{"formula": "rock-salt LaN", "sg": "Fm-3m", "case": "+3% biaxial strain in the (001) plane, other dimensions held", "xc": "MACE-MPA-0 (machine-learned potential)", "strain-induced change in total energy [meV/atom]": 26.04, "average in-plane normal stress (+ tensile, − compressive) [GPa]": 6.837}
{"formula": "NbK3O8", "sg": "I-42m", "case": "+1.2% biaxial strain in the (100) plane", "xc": "DFT (PBEsol)", "strain-induced change in total energy [meV/atom]": 0.633, "average in-plane normal stress (+ tensile, − compressive) [GPa]": 0.754}
{"formula": "VMnO4", "sg": "P2_1/c", "case": "+2.4% biaxial strain in the (010) plane, other dimensions held", "xc": "MACE-MPA-0 (machine-learned potential)", "strain-induced change in total energy [meV/atom]": 13.95, "average in-plane normal stress (+ tensile, − compressive) [GPa]": 8.440}
{"formula": "PbZrBa2O6", "sg": "Fm-3m", "case": "-0.75% biaxial strain in the (111) plane", "xc": "DFT (r2SCAN)", "strain-induced change in total energy [meV/atom]": 1.650, "average in-plane normal stress (+ tensile, − compressive) [GPa]": -2.062}
{"formula": "TaNb2VO10", "sg": "Pm", "case": "+0.75% uniaxial strain along [100]", "xc": "r2SCAN+D3(BJ)", "strain-induced change in total energy [meV/atom]": 0.322, "uniaxial stress (tension positive) [GPa]": 1.209}
{"formula": "Sn8AuNi", "sg": "C222", "case": "-2.4% biaxial strain in the (100) plane", "xc": "SevenNet-l3i5 (machine-learned potential)", "strain-induced change in total energy [meV/atom]": 4.458, "average in-plane normal stress (+ tensile, − compressive) [GPa]": -1.233}
{"formula": "HfSiO4", "sg": "F-43m", "case": "+1% biaxial strain in the (001) plane", "xc": "SevenNet-l3i5 (machine-learned potential)", "strain-induced change in total energy [meV/atom]": 1.100, "average in-plane normal stress (+ tensile, − compressive) [GPa]": 0.757}
{"formula": "ordered W0.75Mo0.25", "sg": "P2/m", "case": "-0.75% uniaxial strain along [100]", "xc": "DFT (LDA)", "remark": "doubtful", "strain-induced change in total energy [meV/atom]": 1.143}